Computed values

* InGaZnO4 in the amorphous state, O atom (neighbours Ga at 1.81 Å (which has 4 O), In at 2.07 Å (5 O), In at 2.11 Å (5 O); 3.23 Å from the defect) at an O vacancy (charge +1; the missing O was bonded to 2 In and 1 Ga; nearest metals In at 1.9 Å, In at 2.0 Å, Ga at 2.6 Å, Ga at 2.7 Å and In at 3.5 Å): LAK on r2SCAN geometries (remark: not checked against measurements; a learned potential made the glass) ¹⁷O isotropic hyperfine coupling constant -35.7 MHz, ¹⁷O hyperfine tensor eigenvalue closest to zero -25.2 MHz, intermediate-magnitude principal component of the oxygen-17 hyperfine interaction -25.3 MHz, ¹⁷O hyperfine tensor eigenvalue of greatest magnitude -56.7 MHz